{"compound": "MoO2(acac)2 on O-precovered Mo(321) (7.8 O per nm²)", "system": "1.67 nm² cell, acac: acetylacetonate", "method": "optB88-vdW//rev-vdW-DF2", "remark": "the same calculation in rev-vdW-DF2 missed its lab check on clean surfaces", "binding energy to the surface (negative if bound) [eV]": -3.85}
{"compound": "RuF5 on B-precovered Ru(0001) (23.6 B/nm²)", "system": "periodic surface cell of 1.02 square nanometres", "method": "r2SCAN+rVV10//rev-vdW-DF2", "remark": "the same calculation in rev-vdW-DF2 missed its lab check on clean surfaces; the surface itself rearranges; the layer rearranges into a higher form than its reference, and a lower one may exist; an adsorbed state may be short-lived; it may split as it lands; the layer has a lower arrangement that the search missed; the search may have missed a lower arrangement of the layer", "binding energy to the surface (negative if bound) [eV]": -5.48, "weakening of adsorption relative to the clean surface (positive if weaker) [eV]": -0.57}
{"compound": "CH3 on O-precovered Rh(111) (11.9 O/nm²)", "system": "periodic surface cell of 1.01 square nanometres", "method": "r2SCAN+rVV10//rev-vdW-DF2", "remark": "the same calculation in rev-vdW-DF2 missed its lab check on clean surfaces; the slab's lower magnetic state isn't used", "binding energy to the surface (negative if bound) [eV]": -1.85, "weakening of adsorption relative to the clean surface (positive if weaker) [eV]": 0.28}